With DFT (PBEsol), we obtain for the (11-20) surface of InAl2As3 (indium aluminum arsenide) (P3m1) (6.2 Å thin film) an average nearest-neighbour interatomic distance of 2.476 Å, a slab thickness between the outermost nuclei of 4.871 Å and a minimum interatomic distance of 2.429 Å.

Experimentally, Co (Im-3m) has a saturation moment per atom of 1.41 μB (bcc). With DFT (PBE), we obtain for bcc cobalt a net spin moment of 1.74 μB per atom.

With r2SCAN meta-GGA, we obtain for the (11-20) surface of HfSe (hafnium selenide) (P-6m2) (3.5 Å thin film) a surface energy σ of 1.24 J m-2.

Calculations on the chromium tetraboride(110) surface (Immm) (9.7 Å thin film) with WC (remark: doubtful) yield a work function of 5.32 eV.

Calculations on Nb-site W in Li2NbAsO6 (R3) (1 of 4 replaced) with r2SCAN meta-GGA (remark: doubtful: it includes the strain energy of another functional's geometry) yield an energy of substitution of 2.18 eV.

In experiments on CrSb2 (marcasite/loellingite type, Pnnm), the ordered moment is 1.94 μB (for Cr, 4 K, neutron diffraction). Calculations on CuAl2-type CrSb2 (I4/mcm) with r2SCAN meta-GGA yield a mean density of states in a window of roughly ±0.4 eV centred on E_F of 0.570 states/eV per atom, a near-E_F spin polarization of 14.47 % and a highest spin moment of any atom of 2.765 μB.

With revPBE+D3, we obtain for the GaIn2PAs2(100) surface (I-4m2) (6.3 Å thin film) (remark: doubtful: it includes the strain energy of another functional's geometry) a surface energy σ of 0.77 J m-2.

With DFT (PBEsol), we obtain for CdIn2SeS3 (P1) a m_e* of 0.15 m0.

Calculations on a neutral Ge-site vacancy (site 3 of 4) in Ge4STe3 (Pm) (32-atom cell, chemical potentials of the pure elements) with MACE-MPA-0 (machine-learned potential) yield a formation enthalpy of 0.12 eV.

Calculations on neutral antisite S on the Hg sublattice in Cd2HgS3 (cadmium mercury sulfide) (I-4m2) (30-atom supercell at +1% (001) epitaxial strain) with HSE06 hybrid DFT yield a calculated maximum gap around the Fermi energy of 1.670 eV and a calculated energy gap between occupied and unoccupied states of 1.670 eV.

Calculations on In-site Pb in ScInAlN3 (scandium indium aluminum nitride) (P3m1) (1 of 4 replaced) with r2SCAN meta-GGA (remark: doubtful: it includes the strain energy of another functional's geometry) yield an energy of substitution of 2.95 eV.

Calculations on Sc2Ge2S5 (P-3m1) with rVV10 yield a bulk modulus B of 46 GPa.

Calculations on As-site S in InAl3AsPSb2 (Pmm2) (1 of 4 replaced) with DFT (PBE) yield a calculated maximum gap around the Fermi energy of 0.290 eV and a calculated energy gap between occupied and unoccupied states of 0.000 eV.

Calculations on a neutral Te vacancy (site 3 of 3) in Mo4S4SeTe3 (Pm) (24-atom cell, from the pure elements) with PET-MAD-S 1.6+D3(BJ) (machine-learned potential) yield a formation enthalpy of 2.05 eV.

Calculations on the (010) surface of WMoSi4 (tungsten molybdenum silicide) (Cmmm) (7.8 Å thin film) with RPBE (remark: doubtful: it includes the strain energy of another functional's geometry) yield a surface energy σ of 2.29 J m-2.

Calculations on the (010) surface of FeNiB (Ima2) (5.0 Å film) with DFT (PBEsol) yield a work function of 4.10 eV.

Calculations on AgCuIn4 intermetallic (I422) with DFT (PBEsol) yield a heat of formation of -0.03 eV atom⁻¹.

With RPBE, we obtain for Sc-site Hf (site 1 of 2) in YSc2InN4 (yttrium scandium indium nitride) (P4mm) (1 of 8 replaced) (remark: doubtful) a calculated maximum gap around the Fermi energy of 0.326 eV.

With r2SCAN meta-GGA, we obtain for Ba3SrO4 (barium strontium oxide) (Pm-3m) a harmonic mean of the directional hole effective masses of 0.950 m0.

Calculations on the SnGeO4(100) surface (Pmn2_1) (9.2 Å thin film) with DFT (PBE) yield an E_vac − E_CBM of 6.10 eV.

Calculations on B2NP (R3m) with HSE06 hybrid DFT yield a calculated lowest direct band-gap energy E_dir of 2.279 eV.

With DFT (PBE), we obtain for Cd4HgS5 (cadmium mercury sulfide) (I-4m2) a lowest q = 0 optical phonon frequency ν_opt (minus sign if imaginary) of 27.77 1/cm.

Calculations on the In2GaNAs2(100) surface (Imm2) (3.9 Å thin film) with r2SCAN meta-GGA (remark: doubtful: it includes the strain energy of another functional's geometry) yield a surface energy σ of 0.37 J m-2.

With AM05, we obtain for the Ga3B2As4Sb(11-20) surface (R3m) (5.8 Å thin film) (remark: doubtful) a work function of 4.81 eV.

Calculations on CoAu3 intermetallic (Pm-3m) with DFT (PBE) (remark: not the ground state) yield a bulk modulus B of 137 GPa.

With r2SCAN meta-GGA, we obtain for the (110) surface of antifluorite Li2Se (Fm-3m) (17.0 Å film) an E_vac − E_CBM of 1.86 eV.

Calculations on tungsten (Im-3m) with DFT (PBE) yield a mean density of states in a window of roughly ±0.2 eV centred on E_F of 0.447 states/eV per atom and a mean Fermi velocity ⟨v_F⟩ of 8.254 10⁵ m/s.

Calculations on the (001) surface of CoNi2Si6 (cobalt nickel silicide) (Immm) (22.6 Å thin film) with DFT (PBEsol) yield a surface energy σ of 1.56 J m-2.

With DFT (PBE), we obtain for the MoReS2Te2(110) surface (Imm2) (15.1 Å thin film) (remark: doubtful: it includes the strain energy of another functional's geometry) a surface energy σ of 0.41 J m-2.

Calculations on neutral antisite C on the Si sublattice in GeSiC2 (R3m) (28-atom cell, chemical potentials of the pure elements) with r2SCAN meta-GGA (remark: doubtful: it includes the strain energy of another functional's geometry) yield a formation enthalpy of 4.10 eV.

Calculations on GaAl3B2P6 (Cm) with PET-OMat-S (machine-learned potential) yield a heat of formation of -0.34 eV atom⁻¹.

As measured, AlN (F-43m) has a band gap of 5.34 eV (zinc blende, indirect). Calculations on cubic aluminum nitride (F-43m) with LAK yield a calculated maximum gap around the Fermi energy of 4.364 eV and a calculated energy gap between occupied and unoccupied states of 4.364 eV.